Computed values

Formula & System & Method & Remark & E$_{ads}$ of the molecule (negative = bound) [eV] \\
\hline
bare Ru(0001) & H2O adsorbed on a full inhibitor layer of methanethiol (bound by MeSH → CH3S* + ½ H2; 6.3 per nm²), 1.57 nm² cell & r2SCAN+rVV10 & this method missed its lab check on layers' densities and losses & -0.63 \\
bare molybdenum(110) & Mo(CO)6 adsorbed on a full inhibitor layer of (dimethylamino)dimethyl(octyl)silane (bound by SiMe2(nOct)(NMe2) → SiC12H28N* + ½ H2; 2.6 per nm²), 1.54 nm² supercell & r2SCAN+rVV10 & not checked against measurements & -0.55 \\
TiN(100) (clean surface) & tris(methylcyclopentadienyl)yttrium adsorbed, 1.16 nm² supercell & rev-vdW-DF2//r2SCAN+rVV10 & not checked against measurements & -0.92 \\
amorphous MoO$_{3}$ with 4.1 × 10¹⁴ OH/cm² (model of Mo native oxide) & MoO2Cl2 adsorbed on a full inhibitor layer of bis(dimethylamino)dimethylsilane (bound by SiMe2(NMe2)2 + H* → SiC4H12N* + C2H7N; 2.0 per nm²), less one molecule per cell,, 1.46 nm² supercell & optB88-vdW//r2SCAN+rVV10 & not checked against measurements; one patch of a glass that a learned potential made & -0.84 \\
bare copper(111) & H2O adsorbed on a full inhibitor layer of (dimethylamino)dimethyl(octyl)silane (bound by SiMe2(nOct)(NMe2) → SiC12H28N* + ½ H2; 1.3 per nm²), 1.48 nm² supercell & r2SCAN+rVV10 & this method missed its lab check on layers' densities and losses & -0.39 \\
amorphous HfO2 with 6.7 OH per nm² & HfCl4 adsorbed on a full inhibitor layer of hexafluoroacetylacetone (enol) (bound by Hhfac + OH* → C5HO2F6* + H2O; 2.5 per nm²), less one molecule per cell,, 1.19 nm² cell & r2SCAN+rVV10 & not checked against measurements; includes a rearrangement of the surface; one patch of a glass that a learned potential made; the reference layer relaxed to a lower form & -1.62 \\
a-Al$_{2}$O$_{3}$ (7.2 OH/nm²) & MoCl5 adsorbed on a full inhibitor layer of 1,2-ethanedithiol (bound by ethanedithiol + OH* → C2H5S2* + H2O; 2.7 per nm²), 1.11 nm² supercell & HSE06-D3(BJ)//r2SCAN+rVV10 & not checked against measurements; one patch of a glass that a learned potential made; the reference layer relaxed to a lower form; the slab has a lower form & -1.49 \\
α-cristobalite SiO2(101) with 4.9 Cl per nm² & tetrakis(ethylmethylamido)hafnium adsorbed, 1.63 nm² cell & ωB97M-V//r2SCAN+rVV10 & not checked against measurements & -0.80 \\